r²SCAN gives Ta4Mo3C8 (I4/mmm) a net magnetic moment of 0.0 μB per atom.
r²SCAN+rVV10 predicts that ZnHfN2 (P3m1) has a net magnetic moment of 0.0 μB per atom.
r²SCAN+rVV10 predicts that BaLa2Pt2Ga3 (R-3m) has a net magnetic moment of 0.0 μB per atom.
r²SCAN gives Ti2CdN (P6_3/mmc) a net magnetic moment of 0.0 μB per atom.
r²SCAN predicts that Ca3Nb4O12Cl2 (C2/c) has a net magnetic moment of 0.0 μB per atom.
r²SCAN gives K6W2O9 (Fm-3m) a net magnetic moment of 0.0 μB per atom.
r²SCAN+rVV10 predicts that MgCdHfTe4 (I-4) has a net magnetic moment of 0.0 μB per atom.
r²SCAN gives Mg2Ag7Ga3 (P-3m1) a net magnetic moment of 0.0 μB per atom.
r²SCANh gives Zn7PtTa16O48 (C2/m) a net magnetic moment of 0.0 μB per atom.
r²SCAN+rVV10 predicts that Au (P6_3/mmc) has a net magnetic moment of 0.0 μB per atom.
r²SCAN+U gives RbNiIO6 (P312) a net magnetic moment of 0.0 μB per atom.
r²SCAN predicts that Ta3MoNi2 (Fmm2) has a net magnetic moment of 0.0 μB per atom.
r²SCAN gives CoNi8Cu6 (P-3m1) (remark: the magnetic order is undecided) a net magnetic moment of 0.5 μB per atom.
r²SCAN gives BaLa4NiS4 (Cmcm) a net magnetic moment of 0.0 μB per atom.
r²SCAN predicts that BaMn3Co8Sn3Sb2 (P4/mmm) has a net magnetic moment of 0.0 μB per atom.
r²SCAN gives CdZnPBr (I212121) a net magnetic moment of 0.0 μB per atom.